Task: estimate the N12 result for a neutral Ge-on-Si antisite (next to 3 Ge and 1 Si) in SiGe in P21/m (48-atom cell, Ge-rich) (remark: doubtful: it includes the strain energy of another functional's geometry).
Answer: defect formation energy 0.0 eV